According to ωB97M-V/SMD//B3LYP-D4, the first transition state in the aqueous cleavage of the B-O bond of [B(OH)F2-OSiH3]⁻ (a cluster model of borosilicate glass) by H3PO4 (3 further explicit waters, etchant at 1 mol/L, dissociative path; at this point: B-O breaks and H transfer) has a Wiberg bond order (WBO) of the boron–oxygen bond to the leaving group of 0.20, an IAO-derived charge of the boron center of 1.07 e and an intrinsic atomic orbital (IAO) charge of the departing oxygen of -0.85 e.
According to rev-vdW-DF2//r2SCAN+rVV10, the reaction In* + 3 F* + HCOOH(g) → In vacancy + InF2(HCOO)(g) + HF(g) at a top In atom (originally bonded to 3 O and 3 F) on fluorinated (111) surface of cubic bixbyite In2O3, 3.4 F atoms/nm² (1.78 nm² slab cell) (remark: r2SCAN+rVV10 missed its lab check on which materials etch) has an overall reaction energy per atom removed of 4.98 eV.
According to rev-vdW-DF2, N(CH3)2 adsorbed on Al-terminated RuAl(100) has a net atoms-in-molecules (AIM) charge of the adsorbate of -0.92 e, a Δφ on adsorption at 1.07 nm² per adsorbate of -0.19 eV and a top harmonic vibrational frequency of the adsorbed species of 2937 cm^-1.
At the HSE06 ΔSCF on r2SCAN+rVV10 geometries level, a surface Zr atom (bonded to 6 O, and to N of the adsorbate; 1.7 Å below the adsorbate-free surface's top heavy atom) beside the adsorbed product of the step OH* + aniline → NHPh* + H2O on hydroxylated monoclinic ZrO2(-111), with 4.5 bridging OH per nm² (coverage 0.75 per nm²) (remark: its lab check passed, but had no case like this; its calibration, in a metal, may not carry over; the product may have lower forms; less sure for a transition metal in a compound) shows a Zr 3d5/2 core ionization energy (relative to the vacuum level of the surface with no adsorbate, calibrated using one experimental peak) of 185.77 eV.
According to optB88-vdW//rev-vdW-DF2, the reaction HCOOH* → HCO* + OH* on Ru(0001) precovered with 1.3 PhEt per nm² (1.59 nm² cell, PhEt: ethylbenzene) (remark: not checked against measurements; an adsorbed state may be short-lived) has a surface reaction energy ΔE, each adsorbate in its own cell of -0.67 eV.
At the RPBE level, off-center Cl on Mo's site in Al8Mo3 in C2/m (the 4i Mo site, cell with β = 101°) (remark: not checked against measurements; may not be converged with the cell's size) shows a formation energy above that of the most favorable Cl site, at the Al-rich extreme where the formation energy of a native defect falls to zero of 0.00 eV, a formation energy above that of the most favorable Cl site, at the Mo-rich extreme where the formation energy of a native defect falls to zero of 0.90 eV and a defect formation energy relative to the lowest-energy Cl site, with chemical potentials halfway between their extremes of 0.00 eV.
According to r2SCAN, w-GaN:Sc with Sc at 12.5% of cation sites (0 GPa, one Ga42Sc6N48 quasirandom supercell, spatially uniform +P to −P switching through P6_3/mmc) (remark: the same calculation in r2SCAN+rVV10 missed its lab check; real films switch at far lower fields) has a homogeneous-switching coercive field from the path's steepest slope, forward of 33.7 MV/cm and an intrinsic E_c from the steepest slope of the path (backward) of 33.4 MV/cm.
According to r2SCAN, Be_Si in Si-I (charge -2, Td symmetry, local vibrational mode: the only one, 3-fold degenerate) has a fractional contribution of the defect's beryllium atom to the kinetic energy of the mode of 0.78, a largest single-atom fractional contribution to the mode kinetic energy among the 4 Si neighbors 2.21 Å away from the Be of the defect of 0.05, a 2nd highest kinetic energy distribution (KED) fraction among the 4 silicon atoms 2.21 Å from the defect's beryllium of 0.05, a 3rd highest kinetic energy distribution (KED) fraction among the 4 silicon atoms 2.21 Å from the defect's beryllium of 0.05 and a fraction of the mode's kinetic energy on a Si atom 2.21 Å from the defect's Be atom (4th largest fraction among 4 such atoms) of 0.05.
According to r2SCAN, a nearest-neighbor C_N–C_Si pair in β-Si3N4 in P63/m (charge +2, C1 but nearly Cs symmetry, local vibrational mode: the highest of 3, shared by the defect's C and C) has a harmonic vibrational frequency shift on substituting ¹³C for both ¹²C atoms of the defect of -42.8 cm^-1.
According to optB88-vdW//rev-vdW-DF2, SiH3F on the (111) surface of molybdenum (remark: the same calculation in rev-vdW-DF2 missed its lab check; some starts fell apart, so it may be short-lived) has an adsorption energy (negative values indicate binding) of -1.39 eV and a formation energy referenced to gas-phase HF, SiH4 and H2 of -2.56 eV.
At the LAK + Landauer transport level, interstitial N solute at the (111) twin interface in NiSi with the MnP structure (solute coverage of 2.63 nm⁻²) (remark: the same calculation in r2SCAN missed its lab check on pure metals' clean boundaries; the functionals differ widely on the added resistance; may not be converged) shows a Δγ_GB (specific resistance change from the clean GB) of -0.18 fΩ m², a specific resistance of 1.45 fΩ m², an average probability of electron reflection of 46.8 % and a Landauer G/A of 0.3227 ×10¹⁵ S/m².
At the rev-vdW-DF2 level, an ordered monolayer of the sulfonic acid C6H6O3S (R-SO3H → RSO3* + H*, R = phenyl, H* on a surface anion) on anatase-type TiO2 with a clean exposed (101) plane (5.17 molecules per square nanometre, with 2 in the computational cell) (remark: this kind of calculation missed its lab check; such changes were mostly too negative) shows a work function shift relative to the uncoated surface, from the vacuum potential step in the absence of band bending of -1.35 eV.
According to ωB97X-D3(BJ), gaseous YBr⁻ (doublet, anion of: yttrium monobromide) has a ZPE of 0.013 eV and a harmonic frequency of 215 cm^-1.
At the HSE06 on r2SCAN geometries level, interstitial Rh in amorphous Si3N4 (charge state q = +1, arithmetic mean over cells) (remark: not checked against measurements; a learned potential made the glass; the guest binds to a flaw of the glass in some cells; an electronic state is unsure; a lower path may be missing) shows an activation barrier for moving 10 Å from the ground-state site of 3.78 eV.
At the rev-vdW-DF2 level, IrF6(a) → IrF5(a) + F(a) on the Ir(111) surface with a preadsorbed aluminum density of 11.6 atoms/nm² (slab cell with a surface area of 1.03 nm²) (remark: this method missed its lab check on clean surfaces' barriers; the surface itself rearranges; an adsorbed state may be short-lived; it may split as it lands; the search may have missed a lower arrangement of the layer; no saddle was found on the path; further bonds break past the saddle) shows a top of the proposed energy profile, referenced to the adsorbed reactant of 0.00 eV.
At the HISS level, H_i in Si2N2O in Cmc21 (N↑ − N↓ equivalent to 1 μB at q = 0 and 0 μB at q = -1) (remark: one charge is never the lowest (negative U); such values missed their lab check) shows a structural relaxation energy of the q = 0 state from the atomic positions of the q = -1 state of 2.69 eV and a structural relaxation energy of the q = -1 state from the atomic positions of the q = 0 state of 2.35 eV.